amorphous SiO2 with 4.1 OH per nm², reaction C6H15Si* + H2O → C6H16OSi + H* at a full inhibitor layer of butyl(dimethylamino)dimethylsilane (bound by SiMe2(nBu)(NMe2) + H* → SiC6H15* + C2H7N; 2.1 per nm²), 1.45 nm² cell, gas at 10 Pa
functional: transition-state theory on ωB97M-V//r²SCAN+rVV10
remark: r2SCAN+rVV10 missed its lab check on layers' densities and losses; a higher saddle may lie on the way; one patch of a glass that a learned potential made; the slab has a lower form
Arrhenius activation energy at 250 °C, relative to the adsorbed state: 1.43 eV
log10(k/s⁻¹) from the adsorbed state at 250 °C: -1.4
decadic logarithm of the reverse reaction rate constant, k in s⁻¹, at 250 °C: 0.6
log10 of the reaction probability per surface collision at 250 °C: -14.6

pristine Rh(111), reaction SiMe3(NMe2) → C5H14NSi* + H* (by C-H scission; SiMe3(NMe2) = (dimethylamino)trimethylsilane), 0.99 nm² cell, gas at 10 Pa
functional: transition-state theory on r²SCAN+rVV10
remark: this method missed its lab check on sticking probabilities; r2SCAN+rVV10's magnetism here may be an artefact; with estimated vibrations
Arrhenius activation energy at 250 °C, relative to the adsorbed state: 0.26 eV
log10 of the pre-exponential factor for the reaction from the adsorbed state in s⁻¹ at 250 °C: 12.4
log10(k/s⁻¹) from the adsorbed state at 250 °C: 9.9
decadic logarithm of the reverse reaction rate constant, k in s⁻¹, at 250 °C: 4.4
log10 of the reaction probability per surface collision at 250 °C: 0.0

bare (100) face of TiN, reaction Ru(tmm)(CO)3 → Ru(tmm)(CO)2* + CO* (Ru(tmm)(CO)3 = tricarbonyl(trimethylenemethane)ruthenium) at a full inhibitor layer of p-toluidine (bound by toluidine → C7H8N* + ½ H2; 5.6 per nm²), less one molecule per cell,, 1.78 nm² cell, gas at 10 Pa
functional: transition-state theory on rev-vdW-DF2//r²SCAN+rVV10
remark: not checked against measurements; from a constrained structure, not a true saddle; its electronic state is in doubt; with estimated vibrations
Arrhenius activation energy at 250 °C, relative to the adsorbed state: 5.02 eV
log10(k/s⁻¹) from the adsorbed state at 250 °C: -37.1

amorphous HfO₂ with 6.7×10¹⁴ OH/cm², reaction O-H* + Y(MeCp)3 → O-Y(MeCp)2* + MeCpH (Y(MeCp)3 = tris(methylcyclopentadienyl)yttrium) at a full inhibitor layer of (dimethylamino)trimethylsilane (bound by SiMe3(NMe2) + H* → SiC3H9* + C2H7N; 2.5 per nm²), less one molecule per cell,, 1.19 nm² cell, gas at 10 Pa
functional: transition-state theory on rev-vdW-DF2//r²SCAN+rVV10
remark: not checked against measurements; one patch of a glass that a learned potential made; with estimated vibrations
Arrhenius activation energy at 250 °C, relative to the adsorbed state: 1.15 eV
log10(k/s⁻¹) from the adsorbed state at 250 °C: -0.4
decadic logarithm of the reverse reaction rate constant, k in s⁻¹, at 250 °C: 7.5
log10 of the reaction probability per surface collision at 250 °C: -11.3

pristine Cu(111), reaction [C6H6N]* + Si(NCO)4 → NCO* + [C6H6N]Si(NCO)3 at a full inhibitor layer of aniline (bound by aniline → C6H6N* + ½ H2; 5.4 per nm²), less one molecule per cell,, 1.48 nm² cell, gas at 10 Pa
functional: transition-state theory on r²SCAN+rVV10
remark: not checked against measurements; a higher saddle may lie on the way; a lower path may exist; an inhibitor lifts off the surface, over an unknown barrier; an unconfirmed saddle; its electronic state is in doubt; the true top may be higher; with estimated vibrations
Arrhenius activation energy at 250 °C, relative to the adsorbed state: 1.38 eV
log10 of the pre-exponential factor for the reaction from the adsorbed state in s⁻¹ at 250 °C: 11.8
log10(k/s⁻¹) from the adsorbed state at 250 °C: -1.5
decadic logarithm of the reverse reaction rate constant, k in s⁻¹, at 250 °C: -4.7
log10 of the reaction probability per surface collision at 250 °C: -15.8

(0001) surface of wurtzite CoO bearing 5.7 bridging OH groups per square nanometre, representing cobalt native oxide, reaction O-H* + Mo(NtBu)2(NMe2)2 → O-Mo(NtBu)2(NMe2)* + HNMe2 (Mo(NtBu)2(NMe2)2 = bis(tert-butylimido)bis(dimethylamido)molybdenum), 1.40 nm² cell, gas at 10 Pa
functional: transition-state theory on r²SCAN+rVV10
remark: this method missed its lab check on sticking probabilities
Arrhenius activation energy at 250 °C, relative to the adsorbed state: 0.26 eV
log10 of the pre-exponential factor for the reaction from the adsorbed state in s⁻¹ at 250 °C: 12.9
log10(k/s⁻¹) from the adsorbed state at 250 °C: 10.5
decadic logarithm of the reverse reaction rate constant, k in s⁻¹, at 250 °C: 5.1
log10 of the reaction probability per surface collision at 250 °C: 0.0

Ru(0001) with 1 ML of H in fcc hollow sites, reaction Hf(NMe2)4 → C8H23HfN4* + H* (by C-H scission; Hf(NMe2)4 = tetrakis(dimethylamido)hafnium), 1.01 nm² cell, gas at 10 Pa
functional: transition-state theory on optB88-vdW//r²SCAN+rVV10
remark: r2SCAN+rVV10 missed its lab check on sticking probabilities; another reaction may be faster; from a constrained structure, not a true saddle; with estimated vibrations
Arrhenius activation energy at 250 °C, relative to the adsorbed state: 1.11 eV
log10(k/s⁻¹) from the adsorbed state at 250 °C: 3.2
decadic logarithm of the reverse reaction rate constant, k in s⁻¹, at 250 °C: 11.7
log10 of the reaction probability per surface collision at 250 °C: -6.5

Si₀.₅Ge₀.₅(100) with OH on each dimer's Si and H on its Ge, on alternate sides of the row, reaction O-H* + MoF6 → O-MoF5* + HF, 1.22 nm² cell, gas at 10 Pa
functional: transition-state theory on rev-vdW-DF2//r²SCAN+rVV10
remark: this method missed its lab check on sticking probabilities; an electron probably moves on adsorption; one random arrangement of the alloy
Arrhenius activation energy at 250 °C, relative to the adsorbed state: 0.54 eV
log10(k/s⁻¹) from the adsorbed state at 250 °C: 5.9

amorphous Al₂O₃ with 7.2×10¹⁴ OH/cm², reaction O-H* + InCp → O-In* + CpH (InCp = (cyclopentadienyl)indium) at a full inhibitor layer of aniline (bound by aniline + OH* → C6H6N* + H2O; 4.5 per nm²), less one molecule per cell,, 1.11 nm² cell, gas at 10 Pa
functional: transition-state theory on r²SCAN+rVV10
remark: not checked against measurements; one patch of a glass that a learned potential made; the slab has a lower form; with estimated vibrations
Arrhenius activation energy at 250 °C, relative to the adsorbed state: 0.89 eV
log10 of the pre-exponential factor for the reaction from the adsorbed state in s⁻¹ at 250 °C: 12.3
log10(k/s⁻¹) from the adsorbed state at 250 °C: 3.8
decadic logarithm of the reverse reaction rate constant, k in s⁻¹, at 250 °C: 0.8
log10 of the reaction probability per surface collision at 250 °C: -9.1

(2×1) oxygen-covered Mo(110) surface (½ ML in threefold sites), reaction [C6H6N]* + MoO2Cl2 → Cl* + [C6H6N]MoO2Cl at a full inhibitor layer of aniline (bound by aniline → C6H6N* + ½ H2; 3.9 per nm²), 1.82 nm² cell, gas at 10 Pa
functional: transition-state theory on r²SCAN+rVV10
remark: not checked against measurements; from a constrained structure, not a true saddle; with estimated vibrations
Arrhenius activation energy at 400 °C, relative to the adsorbed state: 1.52 eV
log10 of the pre-exponential factor for the reaction from the adsorbed state in s⁻¹ at 400 °C: 11.0
log10(k/s⁻¹) from the adsorbed state at 400 °C: -0.3
decadic logarithm of the reverse reaction rate constant, k in s⁻¹, at 400 °C: 2.7
log10 of the reaction probability per surface collision at 400 °C: -13.6

pristine W(110), reaction SiH(NMe2)3 → Si(NMe2)3* + H* (SiH(NMe2)3 = tris(dimethylamino)silane) at a full inhibitor layer of butanethiol (bound by BuSH → C4H9S* + ½ H2; 6.1 per nm²), 1.48 nm² cell, gas at 10 Pa
functional: transition-state theory on rev-vdW-DF2//r²SCAN+rVV10
remark: not checked against measurements; from a constrained structure, not a true saddle; the inhibitors move aside, over an unknown barrier; with estimated vibrations
Arrhenius activation energy at 250 °C, relative to the adsorbed state: 8.06 eV
log10(k/s⁻¹) from the adsorbed state at 250 °C: -67.3
log10 of the reaction probability per surface collision at 250 °C: -82.8

bare WC(0001), ending in W, reaction Hf(NEtMe)4 → C12H31HfN4* + H* (by C-H scission; Hf(NEtMe)4 = tetrakis(ethylmethylamido)hafnium), 0.88 nm² cell, gas at 10 Pa
functional: transition-state theory on rev-vdW-DF2//r²SCAN+rVV10
remark: this method missed its lab check on sticking probabilities; a lower, reacted state exists; crowded by its periodic images
Arrhenius activation energy at 250 °C, relative to the adsorbed state: 0.26 eV
log10(k/s⁻¹) from the adsorbed state at 250 °C: 9.9
decadic logarithm of the reverse reaction rate constant, k in s⁻¹, at 250 °C: 3.9
log10 of the reaction probability per surface collision at 250 °C: 0.0

amorphous MoO₃, OH coverage 4.1 nm⁻² (native MoOx model), reaction O-H* + Hf(NMe2)4 → O-Hf(NMe2)3* + HNMe2 (Hf(NMe2)4 = tetrakis(dimethylamido)hafnium) at a full inhibitor layer of bis(dimethylamino)dimethylsilane (bound by SiMe2(NMe2)2 + H* → SiC4H12N* + C2H7N; 2.0 per nm²), less one molecule per cell,, 1.46 nm² cell, gas at 10 Pa
functional: transition-state theory on rev-vdW-DF2//r²SCAN+rVV10
remark: not checked against measurements; from a constrained structure, not a true saddle; its electronic state is in doubt; one patch of a glass that a learned potential made; with estimated vibrations
Arrhenius activation energy at 250 °C, relative to the adsorbed state: 0.33 eV
log10(k/s⁻¹) from the adsorbed state at 250 °C: 10.4
decadic logarithm of the reverse reaction rate constant, k in s⁻¹, at 250 °C: 1.6
log10 of the reaction probability per surface collision at 250 °C: 0.0

hydroxylated monoclinic ZrO₂(1̄11) slab with 4.5 bridging OH groups per square nanometre, bearing the O-H* + MoO₂Br₂ → O-MoO₂Br* + HBr product, reaction MoO2Br* + H2 → MoHO2* + HBr, 1.33 nm² cell, gas at 10 Pa
functional: transition-state theory on ωB97M-V//r²SCAN+rVV10
remark: not checked against measurements; the adsorbed and transition states count from slightly different forms of the surface; the reference surface relaxed to a lower form
Arrhenius activation energy at 250 °C, relative to the adsorbed state: 1.78 eV
log10(k/s⁻¹) from the adsorbed state at 250 °C: -5.7

hydroxylated w-ZnO(0001) with 5.6 bridging OH nm⁻², reaction [C6H6N]* + Ru(EtCp)2 → EtCp* + [C6H6N]Ru(EtCp) (Ru(EtCp)2 = bis(ethylcyclopentadienyl)ruthenium) at a full inhibitor layer of aniline (bound by aniline + OH* → C6H6N* + H2O; 4.9 per nm²), 1.44 nm² cell, gas at 10 Pa
functional: transition-state theory on rev-vdW-DF2//r²SCAN+rVV10
remark: not checked against measurements; a surface atom is drawn up, over an unknown barrier; from a constrained structure, not a true saddle; the polar slab has an unscreened field; with estimated vibrations
Arrhenius activation energy at 250 °C, relative to the adsorbed state: 5.53 eV
log10(k/s⁻¹) from the adsorbed state at 250 °C: -39.7
log10 of the reaction probability per surface collision at 250 °C: -52.4

Si(100)-(2×1), with one H on each dimer atom, carrying the product of MoOCl4 → MoOCl3* + Cl* (opening one of the surface's Si-Si bonds), reaction MoCl3(μ-O)* + H2 → MoHCl2(μ-O)* + HCl, 1.18 nm² cell, gas at 10 Pa
functional: transition-state theory on HSE06-D3(BJ)//r²SCAN+rVV10
remark: not checked against measurements; a lower path may exist; the precursor's own reaction is doubtful
Arrhenius activation energy at 250 °C, relative to the adsorbed state: 1.00 eV
log10(k/s⁻¹) from the adsorbed state at 250 °C: 0.3
log10 of the reaction probability per surface collision at 250 °C: -12.4